Computed values

At the r2SCAN+rVV10 level, NF3(ads) on Si0.5Ge0.5(100)-(2×1)-H, with two H per dimer, one on each atom (associative (non-dissociative) adsorption at 0.82 nm⁻²) (remark: one random arrangement of the alloy; at best metastable, as a reacted form is lower in r2SCAN+rVV10) shows a nearest nonbonded approach of adsorbate F to surface Ge of 3.38 Å and a largest F-N bond length change upon adsorption of 0.011 Å.
According to r2SCAN+rVV10, CF4 on the bare p(2×2)-reconstructed Ge(100) surface with buckled dimers (associative (non-dissociative) adsorption at 0.78 nm⁻²) has a nearest nonbonded approach of adsorbate F to surface Ge of 3.27 Å and a largest C-F bond length change upon adsorption of -0.005 Å.